Computed values

r²SCAN molecular dynamics gives the recoil ejection of F from the surface of initially bare Si(100), with buckled dimers (p(2×2)), then modified (added F: 1.7 per nm²) (kick along the outward normal to the F atom, which has 1 F-Si bond to the surface and is outermost, 1.18 nm² cell at 0 K, one trajectory after a recoil of 6.785 eV) a peak restoring force on F of 3.93 eV/Å, a F rise at F_max of 0.45 angstrom, an ejection angle from the surface normal as the F clears the surface of 16 °, an in-plane kinetic energy of F on leaving the surface of 0.07 eV, an E_kin of the slab at the instant the ejected F clears the surface of 0.31 eV and a maximum substrate atom displacement at the moment of F escape of 0.47 angstrom.